Calculated properties

When the AcBbA BcCaB configuration of double-layer In2S3 (α-In2Se3 structure type, inner cations tetrahedral, outer cations octahedral) (biaxial strain of -2%, stacking sequence read from the bottom up, capital letters denote anions) is calculated with r2SCAN+rVV10 (remark: not checked against measurements; a layer's own planes slip at some shifts, so it may keep its form only by symmetry), the interlayer spacing d (between the facing atomic planes) is 3.060 angstrom, the ΔV (top vacuum − bottom vacuum) is 8.7 mV, the ω_shear (rigid layers) is 13.9 cm^-1, the ω_LBM (rigid layers) is 25.1 cm^-1, the average electrostatic potential at the top-layer atoms relative to the bottom-layer atoms is 7.8 mV and the areal density of electrons transferred from the bottom to the top layer is 0.13 ×10¹² cm⁻².